DFT results

[PBEsol ΔSCF on r²SCAN+rVV10 geometries] hydroxylated monoclinic HfO2(-111), with 2.3 terminal OH and 2.3 bridging OH per nm², C atom (bonded to 4 C; one of 2 alike) of intact adsorbed 2,2,6,6-tetramethyl-3,5-heptanedione (enol), coverage 0.57 per nm² (remark: its lab check passed, but had no case like this; at best metastable, as a reacted form is lower): core-level C 1s binding energy (from the vacuum level of the adsorbate-free surface, calibrated to one measured line) = 290.91 eV